| Compound | Symmetry | System | Theory | Remark | Result |
|---|---|---|---|---|---|
| gaseous AlF3(NHMe2) | - | name: (dimethylamine)trifluoroaluminium | CCSD(T)//ωB97X-D3(BJ) | not checked against measurements; the ion is at best metastable | vertical detachment energy of the anion (weakly bound fragments) 2.46 eV |
| clean copper (111) surface | - | reaction HfCp(NMe2)3 → C11H22HfN3* + H* (by C-H scission; HfCp(NMe2)3 = (cyclopentadienyl)tris(dimethylamido)hafnium) at a full inhibitor layer of methanesulfonic acid (bound by MeSO3H → CH3SO3* + ½ H2; 5.4 per nm²), 1.48 nm² cell, gas at 10 Pa | transition-state theory on r2SCAN+rVV10 | not checked against measurements; a spectator ligand has slipped on or left its metal; an unconfirmed saddle; the inhibitors move aside, over an unknown barrier; the reference layer relaxed to a lower form; with estimated vibrations | E_a(from adsorbed state, 250 °C) in the Arrhenius rate law 1.62 eV; log10 of the first-order pre-exponential factor for reaction of the adsorbed species in s⁻¹ at 250 °C 12.7; log10 of the forward rate constant from the adsorbed state (s⁻¹) at 250 °C -2.9; log10 of the backward rate constant (s⁻¹) at 250 °C 1.9; log10 of the reactive sticking coefficient at 250 °C -16.0 |
| monoclinic HfO2 | P21/c | interstitial Ti, charge +1, spin 1/2, about Ci symmetry, nucleus: Hf with 7 O at 2.03 to 2.25 Å, 4.95 Å from the atom with the most spin, mean of 2 alike | DFT-HSE06 | - | Voronoi spin population of the atom 0.002 electrons; d contribution to the site's PAW-sphere spin magnetisation 0.002 electrons |
| layered hexagonal (held flat) AlN with Hf on 6.25% of the cation sites and compensating vacancies on 2.08% of the cation sites | - | stress-free, one quasi-random Al44Hf3N48 cell | DFT-r2SCAN | not checked against measurements | a-axis lattice parameter 3.319 angstrom; c lattice parameter 4.213 angstrom |
| monoclinic (P21/c) ZrO2 with Gd on 6.25% of the cation sites and compensating vacancies on 1.56% of the O sites | - | clamped to the polar phase's (001) plane at -1% biaxial strain, in its own lowest orientation, one quasi-random Zr30Gd2O63 cell | DFT (LDA) | not checked against measurements | shortest pseudocubic lattice parameter 4.992 angstrom; pseudocubic lattice parameter b_pc, with a_pc ≤ b_pc ≤ c_pc 5.164 angstrom; longest pseudocubic lattice parameter 5.320 angstrom |
| SiO2 on Si0.75Ge0.25(001) strained to Si | - | added F atom (bonded to 2 Si at 1.67 to 2.02 Å with an angle of 134°; 1.9 Å into the amorphous SiO2 from the interface) at an O vacancy with added F (charge +1; 1.8 Å into the amorphous SiO2 from the interface) in a stack | DFT-HSE06 | one small model of the interface; the alloy is an ordered stand-in | ground-state intrinsic atomic orbital (IAO) charge on the fluorine atom -0.48 e |
| the gas-phase dissociative electron attachment e⁻ + WO(OH) → WO + OH⁻ | - | - | B2GP-PLYP-D3(BJ)//ωB97X-D3(BJ) | not checked against measurements; a ground state's spin is unsure | thermochemical threshold at 0 K 3.08 eV |
| 2H-WSe2 (P63/mmc) with Ta on 4.17% of the W sites (6.7×10²⁰ cm⁻³) | - | bulk layered crystal, periodic array of neutral dopants, at the undoped r2SCAN+rVV10 lattice, no spin-orbit coupling | TASK on r2SCAN+rVV10 geometries | not checked against measurements | energy of the conduction valley at 0.25 of the way from K to H relative to the band edge (undoped host) 0.096 eV; change on doping in the energy of the conduction valley at 0.25 of the way from K to H relative to the band edge 0.026 eV; depth of the valence valley at K below the valence band edge (undoped host) 0.222 eV; change on doping in the depth of the valence valley at K below the valence band edge -0.049 eV |
| polar orthorhombic (Pca21) HfO2 with Fe on 12.5% of the cation sites and compensating vacancies on 3.12% of the O sites | - | stress-free, one quasi-random Hf28Fe4O62 cell | DFT (LDA) | not checked against measurements | a-axis lattice parameter 5.172 angstrom; unit-cell edge b 4.961 angstrom; c lattice parameter 4.997 angstrom |
| hydrogenated amorphous silicon carbonitride (SiCN:H) with 39% H (modelled as Si36N22C28H54) | - | reaction Si-N + HF → Si-F + H-N of one molecule with one Si-N bond, at the bond with the lowest transition state found | r2SCAN on r2SCAN+rVV10 geometries | barely checked against measurements; the glass is a bond-switching model; probably about 0.2 eV too low, to judge by coupled cluster on molecules; the molecule may have easier ways to react | activation energy E_a from the lowest-energy pre-reaction state at the bond 0.42 eV |
| AlN (aluminium nitride) | P6_3mc | knocked-on nitrogen atom, wurtzite structure, bonded to 4 Al, 192-atom cell at 0 K, kicked along [0.19 0.81 -1 0.17], 14° from pointing at a bonded neighbour, on a line that passes 0.4 Å from the Al atom 1.8 Å ahead | r2SCAN molecular dynamics | not checked against measurements | minimum recoil energy to leave any persistent lattice defect 59.0 eV; displacement threshold energy E_d for creating a Frenkel pair of any atom 59.0 eV |
| Co2Al9 | P21/c | - | rev-vdW-DF2 | - | nearest-neighbour Al-Al distance 2.693 angstrom; minimum Al-Co distance 2.373 angstrom |
| pair of neutral Cu and Hf atoms in vacuum | - | lowest electronic state found, head-on collision, by centre-of-mass energy | scalar-relativistic PBE0 | not checked against measurements; lacks spin-orbit coupling, which matters here | distance of closest approach r_0 at E = 1 eV 1.895 angstrom; distance of closest approach r_0 at E = 3 eV 1.763 angstrom; distance of closest approach r_0 at E = 10 eV 1.545 angstrom; distance of closest approach r_0 at E = 30 eV 1.318 angstrom; distance of closest approach r_0 at E = 100 eV 1.070 angstrom |
| layer of adsorbed SiH on Ni/Si-terminated NiSi(010) (lattice parameters b < a < c) | - | 1.16 nm² cell | RPBE//rev-vdW-DF2 | not checked against measurements; a forced packing, past saturation | mean formation energy per adsorbate at 14.7 per nm², against SiH4(g) and H2(g) 0.17 eV |
| methylated amorphous SiO2 (a model of SiOCH), with 2.8 Si-CH3 and 1.4 OH per nm² | - | reaction [C2H3O2]* + Ru(cymene)(chd) → [C2H3O2]Ru(cymene)* + chd (Ru(cymene)(chd) = (1,3-cyclohexadiene)(p-cymene)ruthenium) at a full inhibitor layer of acetic acid (bound by AcOH + OH* → C2H3O2* + H2O; 0.7 per nm²), 1.45 nm² cell | ωB97M-V//r2SCAN+rVV10 | not checked against measurements; one patch of a glass that a learned potential made; the slab may have a lower form | E(separated products) − E(separated reactants) 2.03 eV |
| pair of neutral Fe and Rh atoms in vacuum | - | lowest electronic state found, positive if the Rh end is positive | scalar-relativistic r2SCAN | - | dipole moment at R = 0.6 Å -0.37 D; dipole moment at R = 0.7 Å -0.14 D; dipole moment at R = 0.8 Å -0.20 D; dipole moment at R = 0.9 Å -0.15 D; dipole moment at R = 1 Å -0.54 D; dipole moment at R = 1.1 Å -0.25 D |
| amorphous In-Ga oxide (In:Ga = 1:5) | - | Ga atom (neighbours O at 1.82, 1.87, 1.90 and 1.92 Å; nearest metal Ga at 2.80 Å; 2.12 Å from the defect) at an O vacancy (charge +2; the missing O was bonded to 3 Ga; nearest metals Ga at 1.7 Å, Ga at 2.1 Å, Ga at 2.2 Å, Ga at 2.4 Å and Ga at 3.2 Å) | LAK on r2SCAN geometries | such values missed their lab check; a learned potential made the glass | ⁷¹Ga quadrupolar coupling constant C_Q 22.3 MHz; electric-field-gradient (EFG) asymmetry η 0.84 |
| Cu substituting for Co at the coincidence interface of Si-terminated CoSi2(111) with N-terminated WC-type TaN(0001) | - | one solute atom per 0.86 nm², matched at 7:12 surface cells, rotated by 10.9°, TaN strained by -2.2% and -2.2% | DFT-PBEsol | the same calculation in r2SCAN missed its lab check; an idealized interface, with no sites tried inside the TaN; a lower structure may exist; the clean interface may be only metastable; the conductor would break within itself first; the fracture surfaces are metastable | Rice-Wang embrittlement energy per solute atom, signed negative for embrittlers and positive for cohesion enhancers, solute ending up on the TaN fracture surface 1.15 eV |
| the reaction CH2CHCCH* → CH2CHCC* + H* on Mo(111) | - | - | harmonic transition-state theory on RPBE//rev-vdW-DF2 | - | log10(k_1/s⁻¹), forward step, T = 200 °C 10.3; log10(k_1/s⁻¹), forward step, T = 300 °C 10.8; log10(k_1/s⁻¹), forward step, T = 400 °C 11.2; log10 of the backward rate constant in site⁻¹ s⁻¹ at 300 °C and unit coverages 5.1; log10 of the fraction of gas-phase collisions with the surface that lead to reaction at 300 °C 0.0 |
| perovskite BaSnO3 | - | (001) film at 0% biaxial strain, space group Pm-3m | G0W0@PBEsol on r2SCAN+rVV10 geometries | not checked against measurements | calculated bandgap 2.7 eV |
| gaseous VBr | - | name: vanadium monobromide | binary-encounter-Bethe (BEB) theory on Hartree-Fock orbitals with an ωB97M-V threshold | not checked against measurements; its ionization threshold is unsure; Hartree-Fock's electronic state may differ from DFT's | peak electron-impact total ionization cross section (TICS) 8.48 Å²; electron energy E_max at peak ionization cross section 56 eV |
| a free-standing (001) film of 2 cation layers cut from polar orthorhombic (Pca21) Hf0.5Zr0.5O2 | - | polar axis c, Hf and Zr in alternate planes, with 2 H2O taken up on each face per 26 Å² cell | one-shot HSE06 on r2SCAN+rVV10 orbitals and geometries | the same calculation in r2SCAN+rVV10 missed its lab check; includes the effect of the field from its faces' net charge; it may have no barrier to the lower form; rough, as the bare film leaves this phase; only metastable | E_ads per H2O on the clean slab (negative if exothermic) -0.963 eV |
| Cu2O(100) with 5.6 bridging OH per 100 Å² (model for the native oxide on copper) | - | reaction O-H* + MoF6 → O-MoF5* + HF, 1.43 nm² cell | r2SCAN+rVV10 | this method missed its lab check on barriers; a spin crossing wasn't calculated; a structure isn't fully relaxed; an electron probably moves on adsorption; the adsorbed molecule is an ion | ΔE‡ (from the adsorbed state) 0.80 eV |
| CCHCHCHCHCO* dissociation into CHCHCHCHC* and CO* on Rh(111) | - | - | r2SCAN+rVV10//rev-vdW-DF2 | not checked against measurements; the slab's lower magnetic state isn't used | reaction energy E_rxn, non-interacting separate adsorbates -0.71 eV |
| ionizing collision of an electron with a free GeCl2Br2 molecule producing GeCl2Br + Br⁺ + 2e | - | - | r2SCAN-D4//ωB97X-D3(BJ) | not checked against measurements | thermochemical threshold at 0 K 14.89 eV |
| CoCp2 adsorbed on Co/Si-terminated CoSi(100) | - | - | optB88-vdW//rev-vdW-DF2 | the same calculation in rev-vdW-DF2 missed its lab check on binding energies | ΔG_ads (harmonic approximation, 200 °C, 10 Pa) 0.03 eV; ΔG_ads (harmonic approximation, 300 °C, 10 Pa) 0.31 eV; ΔG_ads (harmonic approximation, 400 °C, 10 Pa) 0.59 eV |
| aqueous cleavage of the Hf-O bond of Hf(OH)3-OZr(OH)3 (a cluster model of doped or mixed HfO2) by HCl | - | 3 further explicit waters, etchant at 1 mol/L, its parts already together, a path on which the metal first binds the new group | ωB97M-V/C-PCM//B3LYP-D4 | this method missed its lab check; the metal has fewer neighbors than in many solids, so may react far more easily than its film; the metal may hold too few waters; ωB97M-V's barriers on metals are below measured ones; forms with a further bridge, which can be much lower, were left out | overall free-energy barrier ΔG‡ (25 °C, largest climb from the reactants or any earlier minimum) 106.5 kJ/mol; log10(k_Eyring/s⁻¹) per bond at 25 °C with 1 mol/L pre-associated etchant -5.9 |
| oxidative addition reaction Rh(acac)(g) + SiH2Cl2(g) → Rh(SiH2Cl)(acac)Cl(g) | - | acac: acetylacetonate | ωB97X-D3(BJ) | - | d(Si–Cl) of the broken bond in the product 2.96 angstrom; Si–Cl Mayer bond order in the product (broken bond) 0.12; r(Rh–Si) for the bond formed in the product 2.18 angstrom; MBO of the newly formed Rh–Si bond in the product 1.11; r(Rh–Cl) for the bond formed in the product 2.29 angstrom; MBO of the newly formed Rh–Cl bond in the product 0.87 |
| β-gallium sesquioxide | C2/m | hydrogen dopant on an oxygen site (H(O)), threefold (two tetrahedral Ga neighbors) O site, charge +1, no free-carrier scattering, averaged over directions | PBEsol (partly with r2SCAN force constants) + T-matrix and Boltzmann transport | the same calculation in r2SCAN missed its lab check on dopants that give free carriers; the defect's scattering is probably a little low | n_defect for a 10% reduction in κ_L at 300 K 1.1e+20 cm⁻³ |
| In-Ga-Zn oxide (amorphous, 1:3:2 metal atomic ratio) | - | O atom (bonded to 1 In and 2 Ga; 3.39 Å from the defect) at an O vacancy holding one H (charge +1; as H on metal; the missing O was bonded to 3 Ga; nearest metals Ga at 1.7 Å, Ga at 1.9 Å, Ga at 2.0 Å, Zn at 3.5 Å and Zn at 3.5 Å) | DFT-r2SCAN | such values missed their lab check; a learned potential made the glass; the sign means little, as η is near 1 | nuclear quadrupole coupling constant C_Q of ¹⁷O 3.67 MHz; electric-field-gradient (EFG) asymmetry η 0.98 |
| gaseous HfEt⁻ | - | triplet, anion of: ethylhafnium | ωB97X-D3(BJ) | more diffuse functions might bind the anion more; the ion is at best metastable | center-to-ligand Hf-C separation 2.242 angstrom |
| In-Ga-Zn oxide (amorphous, 2:2:1 metal atomic ratio) | - | Zn atom (bonded to 3 O; to 4 O without the defect; 3.48 Å from the defect) at interstitial H (charge -1; as a hydroxyl; nearest metals In at 2.5 Å, Zn at 2.5 Å, In at 2.9 Å, Zn at 3.0 Å and In at 3.2 Å) | HSE06 on r2SCAN geometries | such values missed their lab check; a learned potential made the glass; metals trap two of the electrons, and in HSE06 such forms are almost never as stable as charge +1; includes a lasting rearrangement of the glass | ⁶⁷Zn quadrupolar coupling constant C_Q 24.8 MHz |